Within RPBE + harmonic transition-state theory, interstitial C diffusion in cubic Ni (nickel) (space group Fm-3m) (ferromagnetic) (remark: this method missed its lab check on diffusivities) is found to have a log10 of the diffusion coefficient in m²/s at 100 °C of -27.2, a log10 of the diffusion coefficient in m²/s at 400 °C of -17.5, a log10 of the diffusion coefficient in m²/s at 800 °C of -13.0, an Arrhenius activation energy E_a of diffusion at 400 °C of 1.62 eV and a log₁₀ of the diffusivity prefactor in m²/s at 400 °C of -5.4.

Within LAK, face-centered cubic silver (remark: not checked against measurements) is found to have a total Fermi surface area, summed over both spins of 35.9 Å⁻², a ⟨v_F⟩ of 15.3 ×10⁵ m/s and a density of states at the Fermi level of 0.256 states/(eV atom).